First-principles data

According to SCAN, AgTe [P6_3mc, #186] has a DOS near EF (about ±0.2 eV) of 0.744 states/eV per atom and a Fermi velocity averaged over the Fermi surface of 4.999 10⁵ m/s. At the WC level, AlTi3B [Pm-3m, #221] shows a DOS near EF (about ±0.2 eV) of 0.616 states/eV per atom. At the DFT-LDA level, WNbTe4 [P-6m2, #187] shows a DOS near EF (about ±0.2 eV) of 0.586 states/eV per atom. At the DFT (PBEsol) level, CuCoNb6 [Pm-3, #200] (uniaxial strain ∥ [001]: +0.8%) shows a DOS near EF (about ±0.2 eV) of 0.955 states/eV per atom, a strain energy of 0.973 meV/atom and a uniaxial stress (tension positive) of 2.614 GPa. At the DFT (PBEsol) level, Pt2Mn3W3 [P-6m2, #187] ((11-20) biaxial strain, ε = -1.5%) shows a DOS near EF (about ±0.2 eV) of 0.916 states/eV per atom, a strain energy of 9.245 meV/atom and an average in-plane stress (tensile positive) of -7.245 GPa. According to AM05, CsCl-type YMg has a DOS near EF (about ±0.2 eV) of 1.252 states/eV per atom and a Fermi velocity averaged over the Fermi surface of 2.894 10⁵ m/s. According to DFT-LDA, L12 Pd3Y has a DOS near EF (about ±0.2 eV) of 0.513 states/eV per atom and a Fermi velocity averaged over the Fermi surface of 4.311 10⁵ m/s. At the AM05 level, MnTe [P6_3/mmc, #194] ((0001) biaxial strain, ε = -1.5%) (remark: doubtful) shows a DOS near EF (about ±0.2 eV) of 0.352 states/eV per atom.